DFT results

r2SCAN+rVV10 predicts that a surface N atom (bonded to 5 Ti, and to Al of the adsorbate; 0.1 Å below the adsorbate-free surface's top heavy atom) beside the adsorbed product of the step AlMe2* → AlMe* + Me* (earlier: AlMe3 monomer dissociates at its bond to Me) on bare TiN(100) (coverage 0.86 per nm²) (remark: the program warned about the relaxation's electronic state; the product may have lower forms) has a d_min(N–Ti) of 2.03 Å, a maximum bond distance r_max(N–Ti) of 2.20 Å and a N–Al bond length to the adsorbate of 1.93 Å.